DFT results

r2SCAN+rVV10 gives the (100) surface of CN₄Si₂ (Pba2) an ionization potential (IP) of 6.9 eV.

DFT-r2SCAN gives the barium yttrium magnesium oxide BaY₆Mg₂O₁₂ (P6̄) a mean atomic volume of 14 A^3/atom.

DFT-r2SCAN gives the thorium mercury carbide Th₃Hg₂C (Cmmm) a mean atomic volume of 25 A^3/atom.

TASK gives Cu₂GeMgTe₄ (I4̄2m) a computed min. direct gap minus E_g (TASK mGGA) of 0.09 eV.

r2SCAN+rVV10 gives wurtzite-stannite CdCu₂Se₄Si a max. AOFM for longitudinal acoustic waves of 20.42 10⁻¹⁵ s³/kg, a Brillouin figure (n⁷p²/ρv)_max of 121 10⁻⁹ m² s/kg, a pressure dependence of the mean index of refraction d⟨n⟩/dP of -5.62 10⁻³ per GPa and a maximum stress-optic coefficient of 34.75 per TPa.

DFT-r2SCAN predicts that intermetallic Co₇Ni₃ (Amm2) has a median-to-maximum ratio of the plasma frequencies along the three principal axes of 0.99, a solar absorption efficiency of a flat surface of 29 %, a light transmittance τ_v of a layer of thickness 10 nm under daylight illumination of 21.7 %, a −Re(ε)/Im(ε) at a wavelength of 555 nm of 0.35, a reflectivity R(λ = 555 nm) of 60 % and a polarization contrast in reflectance at 555 nm of 0 points.

phonons at Γ and the response to a field (r2SCAN) predicts that MgGa2N2 (R-3m) has a static dielectric constant used in AMSET of 15.0 and an effective POP energy of 78 meV.

DFT-r2SCAN gives the (114) surface of intermetallic Pd₃Cu₁₃ (P4/mmm) a work function Φ of 4.8 eV.

DFT-r2SCAN gives α-strontium a ρ of 2.57 g/cm3, a cohesion energy of 1.79 eV/atom and a density of states at the Fermi energy of 1.54 per eV per atom. In experiments on it, the density is 2.6 g/cm³ (α, 300 K) and the cohesive energy is 164 kJ/mol (0 K).

DFT-r2SCAN gives intermetallic TbGa (Cmcm) a spectral bandwidth of optical hyperbolicity of 0.00 eV, a chroma C* of 6, a lightness index L* of 72, a CIE a* of 0.00, a b* color value (+ yellow, − blue) of 6 and a minimum ħω_p over polarizations of 2.52 eV.

DFT-r2SCAN predicts that the nickel vanadium oxide NiV₁₁O₁₈ (P1) has a formation energy of -2.6 eV/atom.

Boltzmann equation in r2SCAN, with Na's mass set to 2 gives the sodium tantalum oxide NaTa₃O₈ (Ibam) (temperature: 300, mass of: Na, mass: 2.0) a relative coherence contribution to the lattice thermal conductivity at 300 K (BTE, r2SCAN, one element's mass changed) of 19.91 %, a Γ_4ph/Γ_total of heat-carrying phonons at 300 K (r2SCAN, BTE, mass of one element changed) of 10.3 %, a mean free path Λ_50 at which the normalized cumulative κ_lat reaches 0.5 (r²SCAN BTE, one element's mass modified, T = 300 K) of 11.3 nm, a κ_ph,a (300 K, r2SCAN BTE, modified mass for one atomic species) of 4.99 W/m·K, a b-direction κ_ph at 300 K from the Peierls–Boltzmann equation at the r²SCAN level, with one element assigned a different atomic mass of 3.37 W/m·K and a κ_ph ∥ c (300 K, phonon BTE, DFT-r2SCAN, modified mass for one element) of 2.56 W/m·K.

DFT-r2SCAN gives CuGa3As2Se2 (P-4m2) a shear modulus G of 39 GPa and a tensile modulus of 98 GPa.

r2SCAN+U+rVV10 predicts that VB2O4 (P21/c) has a maximum local magnetic moment of 2.23 Bohr magnetons, a magnetisation μ_0M of 0.00 T and an energy change from FM to the most stable non-FM ordering of -11 meV per magnetic atom.

DFT-r2SCAN gives the (100) surface of Ca₂Se₄Si (Pnma) an ionization potential (IP) of 5.8 eV.

HSE06, on the structure from r2SCANh, of the electrons alone, at long wavelengths predicts that the barium tungsten oxide BaW₂O₆ (C2/m) has a refractive index from the HSE06 hybrid functional of 2.075 and a Δn (HSE06) of 0.565.